Simulation summary

| crystal | space group | method | result | lab value |
|---|---|---|---|---|
| SrCu2O2 | I41/amd | HSE | calculated min. direct gap 3.19 eV; calculated E_g (with SOC) 3.15 eV | optical gap 3.3 eV (tetragonal, direct, approximate), band gap 3.3 eV (tetragonal, direct) |
| Ni2GeF8 | C2/m | r2SCAN+U | magnitude of the Ge quadrupole coupling constant 12.4 MHz; highest nuclear quadrupole resonance frequency of germanium 2.04 MHz | - |